Simulation summary

Q: What does r2SCAN give for NbTaLi2O6 (space group P4mm)?
A: The ratio of bulk modulus to shear modulus is 1.97, the longitudinal speed of sound is 6.64 km s⁻¹, the transverse elastic wave velocity v_t is 3.65 km s⁻¹, the mean sound speed is 4.07 km s⁻¹, the Debye temperature (Θ_D) is 524 K and the minimum phonon thermal conductivity is 1.4 W m-1 K-1.

Task: estimate the r2SCAN result for Zn4PdRh3 (space group I4/mmm) (remark: metallic, and in good metals electrons carry most of the heat).
Answer: ratio of bulk modulus to shear modulus 2.40, longitudinal speed of sound 5.28 km s⁻¹, transverse elastic wave velocity v_t 2.73 km s⁻¹, mean sound speed 3.06 km s⁻¹, Debye temperature (Θ_D) 383 K and minimum phonon thermal conductivity 1.1 W m-1 K-1

Task: estimate the r2SCAN+rVV10 result for C13H16F3NO (space group P-1).
Answer: ratio of bulk modulus to shear modulus 2.94, longitudinal speed of sound 3.16 km s⁻¹, transverse elastic wave velocity v_t 1.53 km s⁻¹, mean sound speed 1.72 km s⁻¹, Debye temperature (Θ_D) 244 K and minimum phonon thermal conductivity 0.79 W m-1 K-1

Task: estimate the r2SCAN result for Ni6IrPt (space group P4/mmm) (remark: metallic, and in good metals electrons carry most of the heat).
Answer: ratio of bulk modulus to shear modulus 2.31, longitudinal speed of sound 5.28 km s⁻¹, transverse elastic wave velocity v_t 2.76 km s⁻¹, mean sound speed 3.09 km s⁻¹, Debye temperature (Θ_D) 405 K and minimum phonon thermal conductivity 1.2 W m-1 K-1

Q: What does r2SCAN give for PdDySb (space group P63mc) (remark: metallic, and in good metals electrons carry most of the heat)?
A: The ratio of bulk modulus to shear modulus is 2.09, the longitudinal speed of sound is 4.00 km s⁻¹, the transverse elastic wave velocity v_t is 2.16 km s⁻¹, the mean sound speed is 2.41 km s⁻¹, the Debye temperature (Θ_D) is 255 K and the minimum phonon thermal conductivity is 0.58 W m-1 K-1.

Q: What does r2SCAN give for chalcopyrite CuBSe2 (space group I-42d)?
A: The ratio of bulk modulus to shear modulus is 1.80, the longitudinal speed of sound is 5.46 km s⁻¹, the transverse elastic wave velocity v_t is 3.08 km s⁻¹, the mean sound speed is 3.43 km s⁻¹, the Debye temperature (Θ_D) is 398 K and the minimum phonon thermal conductivity is 0.98 W m-1 K-1.

Task: estimate the r2SCAN result for Au4AgV (space group Pmmm) (remark: metallic, and in good metals electrons carry most of the heat).
Answer: ratio of bulk modulus to shear modulus 4.46, longitudinal speed of sound 3.39 km s⁻¹, transverse elastic wave velocity v_t 1.41 km s⁻¹, mean sound speed 1.59 km s⁻¹, Debye temperature (Θ_D) 184 K and minimum phonon thermal conductivity 0.52 W m-1 K-1

Q: What does r2SCAN give for CaP2N4 (space group Cc)?
A: The ratio of bulk modulus to shear modulus is 1.70, the longitudinal speed of sound is 8.18 km s⁻¹, the transverse elastic wave velocity v_t is 4.70 km s⁻¹, the mean sound speed is 5.22 km s⁻¹, the Debye temperature (Θ_D) is 686 K and the minimum phonon thermal conductivity is 1.9 W m-1 K-1.

Task: estimate the r2SCAN result for Ag3RhCa4 (space group R-3m) (remark: metallic, and in good metals electrons carry most of the heat).
Answer: ratio of bulk modulus to shear modulus 2.25, longitudinal speed of sound 3.81 km s⁻¹, transverse elastic wave velocity v_t 2.01 km s⁻¹, mean sound speed 2.25 km s⁻¹, Debye temperature (Θ_D) 234 K and minimum phonon thermal conductivity 0.53 W m-1 K-1

Q: What does r2SCAN give for indium(III) fluoride (space group Pm-3m)?
A: The ratio of bulk modulus to shear modulus is 2.61, the longitudinal speed of sound is 6.03 km s⁻¹, the transverse elastic wave velocity v_t is 3.04 km s⁻¹, the mean sound speed is 3.41 km s⁻¹, the Debye temperature (Θ_D) is 389 K and the minimum phonon thermal conductivity is 0.99 W m-1 K-1.

Q: What does r2SCAN+rVV10 give for BaGa2Te4 (space group P4/nbm)?
A: The ratio of bulk modulus to shear modulus is 1.71, the longitudinal speed of sound is 2.93 km s⁻¹, the transverse elastic wave velocity v_t is 1.68 km s⁻¹, the mean sound speed is 1.86 km s⁻¹, the Debye temperature (Θ_D) is 170 K and the minimum phonon thermal conductivity is 0.33 W m-1 K-1.

Q: What does r2SCAN give for ZnPtMg2 (space group Cmcm) (remark: metallic, and in good metals electrons carry most of the heat)?
A: The ratio of bulk modulus to shear modulus is 2.23, the longitudinal speed of sound is 4.21 km s⁻¹, the transverse elastic wave velocity v_t is 2.23 km s⁻¹, the mean sound speed is 2.49 km s⁻¹, the Debye temperature (Θ_D) is 289 K and the minimum phonon thermal conductivity is 0.73 W m-1 K-1.